A Cl atom (in Cl3Hf; bonded to Hf; accepting an H bond from O) of the adsorbed product of the step O-H* + HfCl4 → O-HfCl3* + HCl on hydroxylated β-Ga2O3(010), with 5.8 terminal OH and 5.8 bridging OH per nm² (coverage 0.73 per nm²) was studied in r2SCAN on r2SCAN+rVV10 geometries (remark: the product may have lower forms), where its net Bader charge of the chlorine atom in the ground state equals -0.67 e, its Bader charge on core-ionised Cl, counting the hole's positive charge equals 0.04 e and its adsorbate's uptake of Bader electrons in response to core ionisation (overstates the charge transfer) equals 0.21.

Within r2SCAN on r2SCAN+rVV10 geometries, a Cl atom (in CH3AlCl; bonded to Al; accepting 3 H bonds from N) of the adsorbed product of the step N-H* + AlMe2Cl → N-AlMeCl* + CH4 on Si3N4(0001) (β phase, NH2: 6.0 nm⁻², NH: 6.0 nm⁻²) (adsorption density 0.67 nm⁻²) (remark: the product may have lower forms) is found to have a net Bader charge of the chlorine atom in the ground state of -0.83 e, a Bader charge on core-ionised Cl, counting the hole's positive charge of -0.03 e and an adsorbate's uptake of Bader electrons in response to core ionisation (overstates the charge transfer) of 0.18.

Within r2SCAN on r2SCAN+rVV10 geometries, a Cl atom (bonded to B; accepting 2 H bonds from N; one of 3 alike) of intact adsorbed BCl3 on (0001) face of AlN with three quarters of its outermost aluminum atoms bound to NH2 and the remainder to NH3 (adsorption density 1.00 nm⁻²) (remark: the slab has an unscreened polarization field) is found to have a net Bader charge of the chlorine atom in the ground state of -0.71 e, a Bader charge on core-ionised Cl, counting the hole's positive charge of 0.03 e, an adsorbate's uptake of Bader electrons in response to core ionisation (overstates the charge transfer) of 0.15 and an initial-state Cl 2p3/2 CLS range over like atoms (max − min) of 0.21 eV.

Within r2SCAN on r2SCAN+rVV10 geometries, a Cl atom (bonded to 3 Ru of the surface) of reacted ClF3 (split into Cl (on Ru) and 3 × F (on Ru)) on bare Ru(0001) surface (adsorption density 0.99 nm⁻²) (remark: other products may be lower) is found to have a net Bader charge of the chlorine atom in the ground state of -0.45 e, a Bader charge on core-ionised Cl, counting the hole's positive charge of -0.02 e and an adsorbate's uptake of Bader electrons in response to core ionisation (overstates the charge transfer) of 0.59.

Within r2SCAN on r2SCAN+rVV10 geometries, a Cl atom (in Cl2MoO; bonded to Mo; accepting an H bond from O) of the adsorbed product of the step O-MoOCl3* + H → O-MoOCl2* + HCl (earlier: MoOCl4 binds at O-H and loses Cl as HCl) on SiO2(101) (α-cristobalite, single SiOH: 4.9 nm⁻²) (adsorption density 0.61 nm⁻²) (remark: the product may have lower forms) is found to have a net Bader charge of the chlorine atom in the ground state of -0.54 e, a Bader charge on core-ionised Cl, counting the hole's positive charge of 0.09 e and an adsorbate's uptake of Bader electrons in response to core ionisation (overstates the charge transfer) of 0.19.

A Cl atom (in ClMoO2; bonded to Mo) of the adsorbed product of the step Ge-H* + MoO2Cl2 → Ge-MoO2Cl* + HCl on Ge(100)-(2×1):H with H–Ge–Ge–H dimers (adsorption density 0.78 nm⁻²) was studied in r2SCAN on r2SCAN+rVV10 geometries (remark: the product may have lower forms), where its net Bader charge of the chlorine atom in the ground state equals -0.53 e.

A Cl atom (in ClF; bonded to F, and to 2 O of the surface) of reacted ClF3 (split into ClF (on O) and 2 × F (on Zr)) on hydroxyl-covered monoclinic ZrO2(-111) with a bridging OH density of 4.5 × 10¹⁴ cm⁻² (adsorption density 0.75 nm⁻²) was studied in r2SCAN on r2SCAN+rVV10 geometries (remark: other products may be lower), where its net Bader charge of the chlorine atom in the ground state equals 1.04 e.

Within r2SCAN on r2SCAN+rVV10 geometries, a Cl atom (bonded to 3 Mo of the surface) of the adsorbed product of the step HfCl4 → HfCl3* + Cl* on (110) surface of molybdenum with a 2×1 superstructure of oxygen in threefold hollows at half-monolayer coverage (adsorption density 0.89 nm⁻²) (remark: the product may have lower forms) is found to have a net Bader charge of the chlorine atom in the ground state of -0.54 e, a Bader charge on core-ionised Cl, counting the hole's positive charge of -0.03 e and an adsorbate's uptake of Bader electrons in response to core ionisation (overstates the charge transfer) of 0.53.

Within r2SCAN on r2SCAN+rVV10 geometries, a Cl atom (bonded to Al; accepting 2 H bonds from O) of intact adsorbed AlCl on hydroxyl-terminated α-Al2O3(0001) at a bridging OH coverage of 15.3 nm⁻² (adsorption density 0.73 nm⁻²) (remark: partly dissociated, with a bond stretched by over 18%) is found to have a net Bader charge of the chlorine atom in the ground state of -0.84 e, a Bader charge on core-ionised Cl, counting the hole's positive charge of -0.04 e and an adsorbate's uptake of Bader electrons in response to core ionisation (overstates the charge transfer) of 0.17.

Within r2SCAN on r2SCAN+rVV10 geometries, a Cl atom (bonded to Ti) of intact adsorbed TiCl4 on bare amorphous InGaZnO4 substrate (adsorption density 0.86 nm⁻²) (remark: one small patch, and a learned potential made the glass) is found to have a net Bader charge of the chlorine atom in the ground state of -0.48 e, a Bader charge on core-ionised Cl, counting the hole's positive charge of 0.11 e and an adsorbate's uptake of Bader electrons in response to core ionisation (overstates the charge transfer) of 0.33.

Within r2SCAN on r2SCAN+rVV10 geometries, a Cl atom (bonded to 2 Hf of the surface) of reacted Cl2 (split into Cl (on O) and Cl (on Hf)) on clean monoclinic HfO2(-111) surface (adsorption density 0.76 nm⁻²) (remark: other products may be lower) is found to have a net Bader charge of the chlorine atom in the ground state of -0.70 e, a Bader charge on core-ionised Cl, counting the hole's positive charge of 0.03 e and an adsorbate's uptake of Bader electrons in response to core ionisation (overstates the charge transfer) of 0.24.

Within r2SCAN on r2SCAN+rVV10 geometries, a Cl atom (bonded to Ta of the surface; Cl-surface Ta 2.35 Å) of reacted Cl2 (split into 2 × Cl (on Ta)) on bare cubic TaN(100), distorted (coverage 0.65 per nm²) (remark: the thin slab distorts; the surface is metastable, as it has a lower form; other products may be lower) is found to have a net Bader charge of the chlorine atom in the ground state of -0.65 e, a Bader charge on core-ionised Cl, counting the hole's positive charge of 0.00 e and an adsorbate's uptake of Bader electrons in response to core ionisation (overstates the charge transfer) of 0.39.

Within r2SCAN on r2SCAN+rVV10 geometries, a surface Cl atom (bonded to Si; 0.1 Å below the surface's top heavy atom; one of 4 alike) of Si0.5Ge0.5(100)-(2×1), with one Cl on each dimer atom (remark: one random arrangement of the alloy) is found to have a net Bader charge of the chlorine atom in the ground state of -0.73 e and a Bader charge on core-ionised Cl, counting the hole's positive charge of -0.01 e.

Within r2SCAN on r2SCAN+rVV10 geometries, a Cl atom (bonded to Ta; Cl-Ta 2.25 Å) of intact adsorbed TaCl5 on Si(100)-(2×1):H with H–Si–Si–H dimers (adsorption density 0.85 nm⁻²) is found to have a net Bader charge of the chlorine atom in the ground state of -0.47 e, a Bader charge on core-ionised Cl, counting the hole's positive charge of 0.13 e and an adsorbate's uptake of Bader electrons in response to core ionisation (overstates the charge transfer) of 0.20.

Within r2SCAN on r2SCAN+rVV10 geometries, a Cl atom (in CH3Cl2Si; bonded to Si) of reacted SiMeCl3 (split into CH3Cl2Si (on Ir) and Cl (on Ir)) on bare Ir(111) surface (adsorption density 0.98 nm⁻²) (remark: other products may be lower) is found to have a net Bader charge of the chlorine atom in the ground state of -0.75 e, a Bader charge on core-ionised Cl, counting the hole's positive charge of -0.04 e and an adsorbate's uptake of Bader electrons in response to core ionisation (overstates the charge transfer) of 0.68.

A Cl atom (bonded to S; one of 2 alike) of intact adsorbed SOCl2 on bare Rh(111) surface (adsorption density 1.01 nm⁻²) was studied in r2SCAN on r2SCAN+rVV10 geometries (remark: at best metastable, as a reacted form is lower), where its net Bader charge of the chlorine atom in the ground state equals -0.28 e, its Bader charge on core-ionised Cl, counting the hole's positive charge equals 0.07 e and its adsorbate's uptake of Bader electrons in response to core ionisation (overstates the charge transfer) equals 0.83.

Within r2SCAN on r2SCAN+rVV10 geometries, a Cl atom (bonded to Al of the surface) of reacted HCl (split into Cl (on Al) and H (on Al)) on bare Al(111) surface (adsorption density 0.91 nm⁻²) (remark: other products may be lower) is found to have a net Bader charge of the chlorine atom in the ground state of -0.83 e, a Bader charge on core-ionised Cl, counting the hole's positive charge of -0.10 e and an adsorbate's uptake of Bader electrons in response to core ionisation (overstates the charge transfer) of 0.27.

A Cl atom (bonded to Al; one of 3 alike) of gaseous aluminium trichloride (AlCl3) (isolated molecule) was studied in r2SCAN on r2SCAN+rVV10 geometries, where its net Bader charge of the chlorine atom in the ground state equals -0.78 e and its Bader charge on core-ionised Cl, counting the hole's positive charge equals 0.06 e.

A Cl atom (bonded to Si of the surface) of reacted SiMe3Cl (split into C3H9Si (on Si) and Cl (on Si)) on clean NiSi(010) (Pnma setting, b the shortest axis) (adsorption density 0.89 nm⁻²) was studied in r2SCAN on r2SCAN+rVV10 geometries (remark: the thin slab distorts; the surface is metastable, as it has a lower form; other products may be lower), where its net Bader charge of the chlorine atom in the ground state equals -0.77 e, its Bader charge on core-ionised Cl, counting the hole's positive charge equals -0.09 e and its adsorbate's uptake of Bader electrons in response to core ionisation (overstates the charge transfer) equals 0.43.

Within r2SCAN on r2SCAN+rVV10 geometries, a Cl atom (bonded to Al; one of 2 alike) of gaseous dichloro(methyl)aluminium (AlMeCl2) (free molecule) is found to have a net Bader charge of the chlorine atom in the ground state of -0.81 e and a Bader charge on core-ionised Cl, counting the hole's positive charge of 0.04 e.

Within r2SCAN on r2SCAN+rVV10 geometries, a Cl atom (in Cl3Ti; bonded to Ti, and to Ti of the surface; one of 3 alike) of reacted TiCl4 (split into Cl3Ti (on Si and Ti) and Cl (on Ti)) on clean (001)-oriented C54 TiSi2 surface (adsorption density 0.64 nm⁻²) (remark: the thin slab distorts; the surface is metastable, as it has a lower form; other products may be lower) is found to have a net Bader charge of the chlorine atom in the ground state of -0.69 e, a Bader charge on core-ionised Cl, counting the hole's positive charge of -0.07 e, an adsorbate's uptake of Bader electrons in response to core ionisation (overstates the charge transfer) of 0.60 and an initial-state Cl 2p3/2 CLS range over like atoms (max − min) of 0.35 eV.

A Cl atom (in Cl3MoO; bonded to Mo, and to Ru of the surface) of reacted MoOCl4 (split into Cl3MoO (on Al and Ru) and Cl (on Al and Ru)) on bare RuAl(110) (coverage 1.00 per nm²) was studied in r2SCAN on r2SCAN+rVV10 geometries (remark: other products may be lower), where its net Bader charge of the chlorine atom in the ground state equals -0.48 e, its Bader charge on core-ionised Cl, counting the hole's positive charge equals -0.01 e and its adsorbate's uptake of Bader electrons in response to core ionisation (overstates the charge transfer) equals 0.72.

A Cl atom (bonded to In) of intact adsorbed InCl3 on bare CoSi2(111), ending in a Si-Co-Si trilayer (coverage 0.91 per nm²) was studied in r2SCAN on r2SCAN+rVV10 geometries (remark: at best metastable, as a reacted form is lower; a charge-transfer final state, so the main line may lie higher), where its Bader charge on core-ionised Cl, counting the hole's positive charge equals 0.06 e and its adsorbate's uptake of Bader electrons in response to core ionisation (overstates the charge transfer) equals 0.63.

Within r2SCAN on r2SCAN+rVV10 geometries, a Cl atom (bonded to 3 W of the surface) of the adsorbed product of the step MoCl5 → MoCl4* + Cl* on bare W(110) (coverage 0.88 per nm²) (remark: the product may have lower forms) is found to have a net Bader charge of the chlorine atom in the ground state of -0.64 e, a Bader charge on core-ionised Cl, counting the hole's positive charge of -0.12 e and an adsorbate's uptake of Bader electrons in response to core ionisation (overstates the charge transfer) of 0.54.

A Cl atom (bonded to 4 Cu of the surface) of reacted MoO2Cl2 (split into ClMoO2 (on Cu) and Cl (on Cu)) on bare Cu(100) surface (adsorption density 0.99 nm⁻²) was studied in r2SCAN on r2SCAN+rVV10 geometries (remark: other products may be lower), where its net Bader charge of the chlorine atom in the ground state equals -0.55 e, its Bader charge on core-ionised Cl, counting the hole's positive charge equals -0.04 e and its adsorbate's uptake of Bader electrons in response to core ionisation (overstates the charge transfer) equals 0.57.